| Crystal | Symmetry | Case | Functional | Nearest-neighbour distance dNN of B (neighbour: Al), charge 0 [Å] | off-centre displacement of the B atom at charge 0 [Å] | Nearest-neighbour distance dNN of B (neighbour: Al), charge -1 [Å] | off-centre displacement of the B atom at charge -1 [Å] | Nearest-neighbour distance dNN of B (neighbour: Al), charge -2 [Å] | off-centre displacement of the B atom at charge -2 [Å] |
|---|---|---|---|---|---|---|---|---|---|
| ordered AlSb0.5As0.5 | P-4m2 | As-site B, an ordered alloy | DD-RSH-CAM | 2.09 | 0.02 | 2.10 | 0.01 | 2.10 | 0.01 |